Computed values

| Formula | Space group | Theory | CBM effective mass [m₀] |
|---|---|---|---|
| Cs<sub>2</sub>PtTe<sub>2</sub> | Immm, orthorhombic | r2SCAN+rVV10 | 0.70 |
| NaNpSeS | R3m, rhombohedral | r2SCAN+rVV10 | 0.57 |
| Rb3TaTe2Se2 | Fmm2 | r2SCAN+rVV10 | 1.00 |
| Na<sub>3</sub>Cd<sub>2</sub>NpS<sub>6</sub> | C2/m, monoclinic | r2SCAN meta-GGA | 4.90 |
| Na2AgRhBr6 | R3 | r2SCAN+rVV10 | 1.30 |
| C15H16FeO2 | P21 | r2SCAN+rVV10 | 8.70 |
| Sr<sub>2</sub>LaIrO<sub>6</sub> | C2/m, monoclinic | r2SCAN meta-GGA | 5.60 |
| MgAs<sub>2</sub>Se<sub>4</sub> | R-3m, rhombohedral | r2SCAN+rVV10 | 0.19 |
| Li(NH3)2Cl | C2/c | r2SCAN+rVV10 | 0.58 |
| CaAs | P-62m, hexagonal | HSE06 with spin–orbit coupling | 0.19 |
| SrRu(BO<sub>3</sub>)<sub>2</sub> | R-3, rhombohedral | r2SCAN meta-GGA | 10.00 |
| C-type CrP<sub>3</sub>O<sub>9</sub> | Cc, monoclinic | r2SCAN+U | 36.00 |
| ordered Cs<sub>0.25</sub>Na<sub>0.5</sub>Li<sub>0.25</sub>F | Cmcm, orthorhombic | r2SCAN meta-GGA | 0.55 |
| CeTeO5 | C2/c | r2SCAN meta-GGA | 15.00 |
| KMgScS<sub>3</sub> | P2<sub>1</sub>/m, monoclinic | r2SCAN+rVV10 | 1.00 |
| LiSr2TcH6 | P-3m1 | r2SCAN meta-GGA | 1.20 |